[GGA-PBEsol] Si [P6_3/mmc, no. 194], hexagonal-diamond structure, in shear on (10-10) along [-12-10], other stresses relaxed (remark: not checked against measurements): engineering shear strain at peak shear stress = 21 %
[GGA-PBEsol] NbP [I4_1md, no. 109], NbAs-type structure, in shear on (001) along [110], other stresses relaxed (remark: not checked against measurements): engineering shear strain at peak shear stress = 21 %
[r²SCAN] Mo2C [Pbcn], ζ-Fe2N-type structure, axes a < c < b, in shear on (010) along [001], other stresses relaxed (remark: not checked against measurements; in r2SCAN an instability sets in before the peak): engineering shear strain at peak shear stress = 21 %
[r²SCAN] AlP [F-43m, no. 216], in shear on (111) along [11-2], other stresses relaxed (remark: not checked against measurements; another distortion may set in much earlier): engineering shear strain at peak shear stress = 42 %